Computed values

Compound; Symmetry; Theory; Remark; Piezoelectric strain coefficient (d15) [pC/N]; Piezoelectric strain coefficient (d24) [pC/N]; Piezoelectric strain coefficient (d31) [pC/N]; Piezoelectric strain coefficient (d32) [pC/N]; Piezoelectric strain coefficient (d33) [pC/N]
Mg₂MnSe₃; Imm2; r²SCAN+rVV10 and HSE06; signs depend on the cell's orientation; -9.2; 8.9; -4.0; 4.5; -0.4